Calculated properties

At the r2SCAN+rVV10 level, the neutral vanadium vacancy (6-fold site) in rhombohedral Ti₂V₁₁ [R-3m, No. 166] (supercell size: 52 atoms) shows a N(E) within ~0.4 eV of E_F of 1.255 states/eV per atom.

According to PET-OMat-S (machine-learned potential), neutral Si on the Au site in hexagonal SrAuSi [P6₃/mmc, No. 194] (24-atom cell, chemical potentials of the pure elements) has a formation enthalpy of 0.34 eV.

According to MACE-MPA-0+D3(BJ) (machine-learned potential), the (100) surface of CaAg2SnS4 [I-42m] (12.2 Å film) has a surface energy σ of 0.78 J m⁻².

At the rev-vdW-DF2 level, Ti3Se4STe [Cm] shows an average volume per atom of 22.1 A^3/atom.

According to r2SCAN meta-GGA, a Mn-on-Si substitution (site 2 of 3) in monoclinic Ge₁₃Si₃ [Cm, No. 8] (sublattice concentration 1/12) (remark: doubtful) has a substitutional energy of 1.21 eV.

According to PBEsol+DMFT, a Mg-on-Sn substitution in hexagonal Mn₃GeSn₂ [P6/mmm, No. 191] (sublattice concentration 1/12) has a long-time d-shell moment in the paramagnet (maximum over sites) of 2.485 μ_B and a largest unscreened (instantaneous) d-shell local moment of 2.951 μ_B.

At the rVV10 level, rhombohedral SrTl₂O₂ [R-3m, No. 166] shows a G_VRH of 19.96 GPa, a VRH Young's modulus of 51.33 GPa, a second-order elastic constant C11 of 87.17 GPa, a second-order elastic constant C12 of 36.37 GPa and a second-order elastic constant C13 of 23.18 GPa.

At the r2SCAN meta-GGA level, tetragonal Rh₅InAl₄(1 0 1) surface [P4/mmm, No. 123] (8.7 Å thin film) shows a vacuum work function of 3.81 eV.